First-principles data

compound  space group  case  functional  remark  result
the reaction MoF5* → MoF4* + F* on Si-terminated tetragonal MoSi2(112) precovered with 7.3 H per nm²  -  1.24 nm² cell  harmonic transition-state theory on r2SCAN+rVV10//rev-vdW-DF2  the same calculation in rev-vdW-DF2 missed its lab check on clean surfaces' barriers; the surface itself rearranges; the layer rearranges into a higher form than its reference, and a lower one may exist; no saddle, as the path falls straight to the products; may be too fast, as any rise to the separated fragments isn't counted; further bonds break past the saddle  log10 of the forward rate constant in s⁻¹ (200 °C) 7.7; log10 of the forward rate constant in s⁻¹ (300 °C) 8.5; log10 of the forward rate constant in s⁻¹ (400 °C) 9.0
bixbyite In₂O₃  Ia-3  nitrogen atom occupying an oxygen lattice site, q = +3, spin moment 2 μB, N relaxed off-site, defect density 1e20 cm⁻³, without phonon-carrier scattering  r2SCAN + T-matrix and Boltzmann transport  this method missed its lab check on dopants that give free carriers; leaves out scattering by the defect's spin or reorientation; rough, as an atom is too loosely held to be harmonic  mean phonon-defect scattering rate from the mass change alone (0.5 THz) 4.6e-06 ns⁻¹; mean phonon-defect scattering rate from the mass change alone (1 THz) 7e-05 ns⁻¹; mean phonon-defect scattering rate from the mass change alone (1.5 THz) 0.00034 ns⁻¹; mean phonon-defect scattering rate from the mass change alone (2 THz) 0.0010 ns⁻¹; mean phonon-defect scattering rate from the mass change alone (3 THz) 0.0037 ns⁻¹; mean phonon-defect scattering rate from the mass change alone (4 THz) 0.0046 ns⁻¹
amorphous phase of Si₂N₂O  -  one Kr atom, migration bottleneck of one amorphous cell, 6 Si, 3 N and 3 O in the ring, nearest atom of the unperturbed glass 1.46 Å from the centre, shortest contact Kr···Si = 2.24 Å  rev-vdW-DF2 on r2SCAN+rVV10 geometries  not checked against measurements; a learned potential made the glass; bonds of the glass change  barrier to permeation (highest point of the easiest path through the glass, relative to the free gas) 7.31 eV
amorphous InGaZnO4 (cooled at 3 K/ps)  -  In atom (bonded to 5 O; 3.90 Å from the defect) at an O vacancy holding one H (charge -1; as H on metal; the missing O was bonded to 2 In, 1 Ga and 1 Zn; nearest metals In at 1.3 Å, In at 2.1 Å, Ga at 2.3 Å, Zn at 2.7 Å and Ga at 3.4 Å)  LAK on r2SCAN geometries  such values missed their lab check, which had only other elements; a learned potential made the glass; metals trap two of the electrons, and in HSE06 such forms are almost never as stable as charge +1  quadrupole coupling C_Q of ¹¹⁵In -240 MHz
monoclinic ZrO2  P21/c  interstitial K  HSE06  -  distance from the K atom to its nearest neighbour, O (charge +1) 2.23 Å; distance from the K atom to its nearest neighbour, O (charge 0) 2.25 Å
fcc Cu Σ9 (221)[1-10] symmetrical tilt grain boundary containing Al  -  occupying Cu lattice sites, 2.61 solutes per nm²  LAK + Landauer transport  the same calculation in r2SCAN missed its lab check on pure metals' clean boundaries; the solute hardly binds there; the solute's site lies off the boundary plane; may not be converged  specific resistance added to the clean boundary's 0.030 fΩ m²; specific resistance 0.285 fΩ m²; mean electron reflection probability 24.5 %; Landauer conductance per area 0.8592 ×10¹⁵ S/m²
a shorted capacitor of tetragonal (P4mm) BaTiO3 (001) between Ru-ended RuAl(001) electrodes  -  16 cation planes thick, ending in TiO2 below and BaO above, CsCl-type RuAl strained to fit the film, abrupt single-domain model  LDA on r2SCAN+rVV10 geometries  not checked against measurements; the electrode is strained by up to 5.9%  energy difference between the polarities (polarized up minus down) 0.14 J/m²
Σ21 (541)[-111] symmetric tilt grain boundary in CsCl-type NiAl  -  -  RPBE  not checked against measurements  grain boundary energy 1.022 J/m²
Mo₃Ni₂N  P4₁32  r2SCAN-relaxed structure  HSE06  -  ballistic conductance per area (across the (001) plane) 0.186 ×10¹⁵ S/m²; ballistic conductance per area (across the (110) plane) 0.169 ×10¹⁵ S/m²; ballistic conductance per area (across the (111) plane) 0.173 ×10¹⁵ S/m²
beta-Si₃N₄  -  interstitial iridium, spin-polarized, total moment 1 μB at charge state 0 and 0 μB at charge state -1  HSE06  -  mass-weighted displacement ΔQ between the charge states (0/-1) 5.84 amu^½ Å; largest displacement of an atom between the charge states (0/-1) 0.37 Å
a-InGaZnO (In:Ga:Zn = 10:1:1)  -  O atom (bonded to 2 In, 1 Ga and 1 Zn at 1.90 to 2.27 Å), quenched sample no. 3, free of defects  r2SCAN with semicore states  such values missed their lab check; a learned potential made the glass  quadrupole coupling C_Q of ¹⁷O -3.05 MHz
TiF₃(ads) → TiF₂(ads) + F(ads) on Al-terminated γ-TiAl(110)  -  -  harmonic transition-state theory on rev-vdW-DF2  this method missed its lab check on barriers  log10 of the forward rate constant in s⁻¹ (200 °C) 5.5; log10 of the forward rate constant in s⁻¹ (300 °C) 6.9; log10 of the forward rate constant in s⁻¹ (400 °C) 7.8; log10 of the backward rate constant in s⁻¹ (300 °C, per site at unit coverages) 10.6
gas-phase reaction RhCl(PF3)2 → RhCl(PF3) + PF3  -  -  a collision-limit estimate on ωB97M(2)//PBE0-D3(BJ)  not checked against measurements; spin-orbit coupling is treated only roughly; a ground state's spin is unsure  log10 of an upper bound on the high-pressure rate constant in s⁻¹ (200 °C) -5.3; log10 of an upper bound on the high-pressure rate constant in s⁻¹ (300 °C) -1.1; log10 of an upper bound on the high-pressure rate constant in s⁻¹ (400 °C) 1.9
a-Al₂O₃ with an OH site density of 7.2 sites/nm²  -  reaction Mo(MeCp)(CO)2(NO) → Mo(MeCp)(CO)(NO)* + CO (Mo(MeCp)(CO)2(NO) = dicarbonyl(methylcyclopentadienyl)(nitrosyl)molybdenum) at a full inhibitor layer of bis(dimethylamino)dimethylsilane (bound by SiMe2(NMe2)2 + H* → SiC4H12N* + C2H7N; 1.8 per nm²), less one molecule per cell,, 1.11 nm² periodic slab model  r2SCAN+rVV10  an unconfirmed saddle; one patch of a glass that a learned potential made; the slab has a lower form  reacting Mo-O distance at the transition state 2.22 Å; reacting Mo-C distance at the transition state 2.37 Å
methyl-terminated amorphous SiO₂ with residual OH (2.8 Si-CH₃ and 1.4 OH per nm²), a model of SiOCH  -  reaction nPrCOOH → C4H7O2* + H* (by O-H scission, opening one of the surface's Si-O bonds; nPrCOOH = butanoic acid), at a gas pressure of 10 Pa, in a 1.45 nm² simulation cell  transition-state theory on r2SCAN+rVV10  this method missed its lab check on sticking probabilities; one patch of a glass that a learned potential made; the slab may have a lower form; with estimated vibrations  log10 of the prefactor of the reaction from the adsorbed state in s⁻¹ (250 °C) 12.1; log10 of the rate constant of the reaction from the adsorbed state in s⁻¹ (250 °C) -3.2
3C-SiC  F-43m  Zr on C's site, charge +2, Zr relaxed off the site, like an interstitial beside a vacancy, no free-carrier scattering, 1e20 defects/cm³  r2SCAN + T-matrix and Boltzmann transport  this method missed its lab check on dopants that give free carriers; the defect's scattering is probably a little low  mean phonon-defect scattering rate from the force-constant change alone (2 THz) 0.57 ns⁻¹; mean phonon-defect scattering rate from the force-constant change alone (3 THz) 3.5 ns⁻¹; mean phonon-defect scattering rate from the force-constant change alone (4 THz) 16 ns⁻¹; mean phonon-defect scattering rate from the force-constant change alone (6 THz) 290 ns⁻¹; mean phonon-defect scattering rate from the force-constant change alone (8 THz) 220 ns⁻¹; mean phonon-defect scattering rate from the force-constant change alone (12 THz) 200 ns⁻¹
aqueous cleavage of the Si-O bond of Si(OSiH3)(OH)2-OSiH3 (a cluster model of SiO2) by water (helped by NH4⁺)  -  3 extra explicit H2O, [etchant] = 1 M, associative pathway  LC-ωPBE-D3(BJ)/SMD//B3LYP-D4  this method missed its lab check  Gibbs energy of the product complex relative to the separated reactants (25 °C) 35.3 kJ/mol
Si  -  substitutional gadolinium atom, charge state +1, Gd relaxed off-center  r2SCAN  -  on-site force constant of Gd (softest direction) 4.2 eV/Å²; on-site force constant of Gd (intermediate direction) 7.6 eV/Å²; on-site force constant of Gd (stiffest direction) 14.5 eV/Å²
wurtzite GaN  P63mc  P on N's site next to a vacancy of N, charge 0, spin 1/2, about Cs symmetry, nucleus: Ga with 2 N at 1.96 Å, 1 P at 2.26 Å and 1 Ga at 2.65 Å, 3.15 Å from the atom with the most spin  r2SCAN on HSE06 geometries  -  quadrupole coupling eQVzz/h of ⁶⁹Ga 14.3 MHz; net spin on the atom (in its Voronoi cell) 0.139 electrons
thermal ALD of IrAl on Al/Ir-terminated IrAl(110) from Ir(acac)(CO)2, then Al(N(CH3)2)3, then H2  -  doses: 10 Pa for 2 s then 100 Pa for 10 s then 100 Pa for 10 s, with 5 s purges, acac: acetylacetonate  a mean-field microkinetic model on rev-vdW-DF2 (worse than guessing on published processes)  this model missed its lab check; growth from the precursor alone may be false; the model has no sink for the precursor's carbon, so any that stays limits growth; no sign that the precursor is stable; rests on which adsorbates are assumed to crowd each other; the precursor may go on decomposing, so the real window may end far lower; the film may be impure; near this end, a gap in growth may be false, as a full layer can jam in the model  highest temperature of the ALD window (scanned from 50 to 400 °C) 350 °C
β-Ga₂O₃:W (C2/m, [W] = 6.3×10²⁰ cm⁻³, on 1.67% of Ga sites)  -  uncharged dopants in a regular array, each next to 6 oxygen atoms, r2SCAN lattice as before doping, mirror-only site symmetry, SOC ignored  TASK on r2SCAN geometries  not checked against measurements  mean energy of the minority-spin W d level in the conduction band (above the valence band edge) 7.23 eV; bottom of the minority-spin W d level in the conduction band (above the valence band edge) 6.88 eV; top of the minority-spin W d level in the conduction band (above the valence band edge) 7.58 eV; filling of the minority-spin W d level in the conduction band 0.0 %; share on W of the minority-spin W d level in the conduction band 44 %
CoSn-type RhPb  -  r2SCAN-relaxed structure  PBEsol  -  ballistic conductance per area (across the (0001) plane) 0.845 ×10¹⁵ S/m²; ballistic conductance per area (across the (10-10) plane) 0.243 ×10¹⁵ S/m²; ballistic conductance per area (across the (11-20) plane) 0.248 ×10¹⁵ S/m²; ballistic conductance per area (across the (10-11) plane) 0.643 ×10¹⁵ S/m²
decomposition of adsorbed Ti(CH₃CH(CH₃)O)(NH₃) to adsorbed Ti(NH₃) and CH₃CH(CH₃)O species on the N/Ti-terminated (100) surface of TiN  -  -  optB88-vdW//rev-vdW-DF2  this method puts whole depositions too far uphill  reaction energy (each species adsorbed separately) 1.33 eV
Si₀.₅Ge₀.₅(100)-2×1 surface with one hydrogen atom bonded to each end of every dimer  -  reaction Ge-H* + Ge2H6 → Ge-GeH3* + GeH4, 1.22 nm² periodic slab model  optB88-vdW//r2SCAN+rVV10  not checked against measurements; one random arrangement of the alloy  reaction energy (from the separated reactants to the adsorbed products) -0.57 eV; reaction energy (from the separated reactants to the separated products) -0.34 eV; desorption energy of the gaseous product 0.24 eV